First-principles data

crystal & space group & theory & remark & net spin moment [μ_B/atom] \\
\hline
Li3 O13 Sb5 & No. 146 & PBEsol & - & 0.0 \\
AgMnF4 & P-1 & PBE & - & 0.7 \\
Na1 O6 Te1 V1 & No. 74 & r²SCAN & - & 0.0 \\
B1 Be3 Ir4 & No. 65 & PBE & - & 0.0 \\
ScNbMn2Si2 & P-62m & r²SCAN & - & 0.0 \\
Mn2GeO4 & Cmcm & r2SCAN+U & - & 0.0 \\
Br2 Cu1 Na1 & No. 166 & PBE & - & 0.0 \\
Cs3NiO2(O2)2 & P1 & r2SCAN+U & the magnetic order is undecided & 0.0 \\
CsAg & Pm-3m & r²SCAN & - & 0.0 \\
Li2 Na1 O4 V1 & No. 31 & r²SCAN & - & 0.0 \\
F6 K1 Kr2 Sb1 & No. 225 & r²SCAN & - & 0.0 \\
F8 Fe3 K2 & No. 148 & r2SCAN+U+rVV10 & the magnetic order is undecided & 0.9 \\
Eu3In2P4 & Pnnm & r2SCAN+rVV10 & - & 2.3 \\
ZrSnSe3 & P3m1 & r2SCAN+rVV10 & - & 0.0 \\
Ta5Ir4Pd & P4/mmm & r²SCAN & - & 0.0 \\
B6 Os3 Ta8 & No. 65 & PBE & - & 0.0 \\
corundum (alumina) & - & r2SCAN+rVV10 & - & 0.0 \\
BSe (boron monoselenide) & No. 194 & r²SCAN & - & 0.0 \\
Ba2 Ni1 O6 Ti1 & No. 166 & r²SCAN & - & 0.0 \\
KCr5Te6Se2 & C2/m & r²SCAN & - & 1.1 \\
Li3 Mn1 Ni3 O8 & No. 12 & r²SCAN & the magnetic order is undecided & 0.0 \\
Cs1 Hg3 Pt1 & No. 221 & r2SCAN+rVV10 & - & 0.0 \\
Br4 Cs3 Rb1 & No. 229 & HSEsol & - & 0.0 \\
Tb2MgS4 & C2/m & r2SCAN+rVV10 & 4f moments left out & 0.0 \\